Computed values

| compound | symmetry | case | method | result |
|---|---|---|---|---|
| clinopyroxene CaGe2MgO6 | - | - | DFT-r2SCAN | shear modulus G 59 GPa; Young's modulus 148 GPa |
| Mn2Te3 | P-31c | (11-20) facet | DFT-r2SCAN | vacuum work function 5.1 eV |